DFT results

Q: What does GGA-PBEsol give for the (100) surface of TaNi3 in Pmmn (10.6 Å film) (remark: doubtful: it includes the strain energy of another functional's geometry)?
A: The surface formation energy is 2.62 J/m^2.

Task: estimate the vdW-DF result for a chalcopyrite silver thiogallate(110) slab in I-42d (film 4.1 angstroms in thickness) (remark: doubtful: it includes the strain energy of another functional's geometry).
Answer: surface formation energy 0.40 J/m^2

Q: What does PBEsol+D3(BJ) give for an InAl2P3(11-20) slab in P3m1 (film 8.0 angstroms in thickness) (remark: doubtful: it includes the strain energy of another functional's geometry)?
A: The surface formation energy is 1.12 J/m^2.

Experiment gives KCl (Fm-3m) a surface energy of 0.11 J/m² (298 K).
Q: What does r2SCAN meta-GGA give for a CsCl-type potassium chloride(110) slab (film 10.6 angstroms in thickness)?
A: The surface formation energy is 0.24 J/m^2.

Task: estimate the GGA-PBEsol result for an ordered Mg0.75Zn0.25O(11-20) slab in R-3m (film 7.6 angstroms in thickness) (remark: doubtful: it includes the strain energy of another functional's geometry).
Answer: surface formation energy 2.13 J/m^2

Task: estimate the TPSS result for a rutile tin dioxide(110) slab in P4_2/mnm (film 13.5 angstroms in thickness) (remark: doubtful: it includes the strain energy of another functional's geometry).
Answer: surface formation energy 1.08 J/m^2

Q: What does GGA-PBEsol give for a rutile hafnia(001) slab (film 6.4 angstroms in thickness)?
A: The surface formation energy is 1.64 J/m^2.

Q: What does GGA-PBE give for a rock-salt hafnium nitride(001) slab (film 9.1 angstroms in thickness)?
A: The surface formation energy is 1.50 J/m^2.

In experiments on the (110) surface of GaP (F-43m), the surface energy is 1.9 J/m² (zinc-blende, (110) face).
Q: What does PBE+D4 give for a cubic gallium phosphide(110) slab (film 5.8 angstroms in thickness) (remark: doubtful: it includes the strain energy of another functional's geometry)?
A: The surface formation energy is 1.12 J/m^2.

Q: What does GGA-PBE give for an ordered NiGe0.5Si0.5(110) slab in Pmm2 (film 4.6 angstroms in thickness)?
A: The surface formation energy is 0.81 J/m^2.

Q: What does EAM (force field) give for an AgAl6(11-20) slab in R-3 (film 11.3 angstroms in thickness)?
A: The surface formation energy is 1.11 J/m^2.

When TiO2 (rutile, P42/mnm) is measured, the mean surface energy is 2.2 J/m² (surface enthalpy).
Task: estimate the MACE-MPA-0 (machine-learned potential) result for a rutile titanium dioxide(100) slab in P4_2/mnm (film 4.6 angstroms in thickness).
Answer: surface formation energy 0.57 J/m^2